First-principles data

Formula; System; Theory; Remark; Result
orthorhombic (Pca2_1) Hf₀.₅Zr₀.₅O₂(001) ferroelectric capacitor with Mo(110) electrodes at zero bias; 8 cation planes thick, ordered alloy, bcc Mo strained to fit the film, abrupt single-domain model, polarization counted from cubic fluorite, with Nb in place of all the outermost cations and 1/2 O added for each outermost cation at its top interface, polarized toward the top interface; PBEsol on r²SCAN+rVV10 geometries; not checked against measurements; out-of-plane electric field in the film (negative when opposite to the polarization) 0.9 MV/cm
quartz-type GeO₂; Rh at the Ge position; DD-RSH-CAM; "the carriers may be the host's own; a charge may not be stable; a further charge may be stable"; maximum stable charge state 5 e
α-cristobalite SiO₂(101) with a surface OCH₃ density of 4.9 nm⁻²; "surface O atom (bonded to C and Si, and to Hf of the adsorbate; 0.8 Å below the adsorbate-free surface's top heavy atom) beside intact adsorbed HfCl4, adsorbate coverage of 0.61 per nm²"; r²SCAN+rVV10; -; "oxygen–carbon bond length 1.45 Å; oxygen–silicon bond length 1.66 Å; surface–adsorbate O–Hf bond length 2.28 Å"
reaction HfI₄(g) + 2 SiH₄(g) → HfSi₂(s) + 2 H₂(g) + 4 HI(g); -; r²SCAN+rVV10//rev-vdW-DF2; this method missed its lab check, putting depositions too far uphill; "electronic energy of reaction 3.18 eV; reaction Gibbs energy at 200 °C with all gaseous species at partial pressures of 1 bar 1.36 eV; reaction Gibbs energy at 300 °C with all gaseous species at partial pressures of 1 bar 1.03 eV; reaction Gibbs energy at 400 °C with all gaseous species at partial pressures of 1 bar 0.68 eV"